{"formula": "intermetallic PtCu2Al", "sg": "P2/m", "xc": "DFT (LDA)", "atomic volume [Å³/atom]": 12.7}
{"formula": "GeSi5C2", "sg": "R3m", "xc": "DFT-PBEsol", "minimum optical phonon frequency ω_min at the Γ point (imaginary modes negative) [1/cm]": 50.28}
{"formula": "TiV2SnS8 (titanium vanadium tin sulfide)", "sg": "P2/m", "xc": "r2SCAN+D3(BJ)", "formation energy [eV per atom]": -1.02}
{"formula": "Fr4ZnP2 (francium zinc phosphide)", "sg": "R-3m", "xc": "DFT-HSE06", "minimum optical phonon frequency ω_min at the Γ point (imaginary modes negative) [1/cm]": 27.52}
{"formula": "PtPb2", "sg": "Fm-3m", "xc": "HSE12s+SOC", "atomic volume [Å³/atom]": 25.1}
{"formula": "HgZn5S3Se3", "sg": "P3m1", "xc": "WC", "atomic volume [Å³/atom]": 22.2}
{"formula": "Al3BN4", "sg": "P-43m", "case": "+0.5% biaxial strain in the (110) plane", "xc": "DFT-r2SCAN", "density [g/cc]": 3.305, "mean nearest-neighbour (NN) spacing [Å]": 1.742, "distance from boron to the closest atom in its first coordination shell [Å]": 1.658, "maximum distance from B to its first-shell neighbors [Å]": 1.668, "relative change in the (110) interplanar spacing [%]": -0.231}
{"formula": "Zn2SnSe3S", "sg": "Cm", "xc": "DFT-PBEsol", "calculated VBM–CBM gap [eV]": 0.98}
{"formula": "IrTeI", "sg": "P3m1", "xc": "rMGGAC", "hole conductivity effective mass (directional harmonic mean) [m_e]": 1.191}
{"formula": "Na2YScS4 (sodium yttrium scandium sulfide)", "sg": "P-3m1", "xc": "LDA (VWN)", "remark": "doubtful", "hole conductivity effective mass (directional harmonic mean) [m_e]": 0.710}
{"formula": "NaLuO2", "sg": "P63/mmc", "case": "at 4 GPa", "xc": "N12", "static ε_r": 12.8}
{"formula": "intermetallic Nb9Fe2Ru", "sg": "C2/m", "case": "+1% biaxial strain in the (001) plane", "xc": "DFT-HSE06", "electronic density of states near the Fermi level (within about 0.4 eV) [states/eV per atom]": 0.478, "E_strained − E_unstrained [meV atom⁻¹]": 3.459, "mean in-plane stress (negative in compression) [GPa]": 3.312}
{"formula": "SrPtO3 (strontium platinum oxide)", "sg": "Imma", "xc": "MACE-MPA-0 (machine-learned potential)", "remark": "doubtful: the cell is unstable against strain in DFT", "polycrystalline shear modulus in the Voigt-Reuss-Hill approximation [GPa]": 25.74, "isotropic Young's modulus in the Voigt–Reuss–Hill (VRH) scheme [GPa]": 72.69, "Poisson's ratio ν_H in the Hill approximation": 0.412, "speed of sound (longitudinal, polycrystalline) [km s⁻¹]": 4.531, "transverse elastic wave velocity in the polycrystal [km s⁻¹]": 1.755, "Debye temperature Θ_D from the average sound velocity [K]": 251.1}
{"formula": "InAl3P2Sb2", "sg": "Cm", "case": "+2% biaxial strain in the (001) plane, other dimensions held", "xc": "DFT-HSE06", "minimum optical phonon frequency ω_min at the Γ point (imaginary modes negative) [1/cm]": 60.11}
{"formula": "Li3TaSe4 (lithium tantalum selenide)", "sg": "P-43m", "xc": "DFT-r2SCAN", "density [g/cc]": 3.513, "mean nearest-neighbour (NN) spacing [Å]": 2.483, "a [Å]": 6.255, "mean distance between the tantalum site and the 4 closest atoms [Å]": 2.399}
{"formula": "intermetallic IrRh3", "sg": "I4/mmm", "xc": "WC", "electronic density of states near the Fermi level (within about 0.2 eV) [states/eV per atom]": 1.182, "average v_F [10⁵ m/s]": 4.941}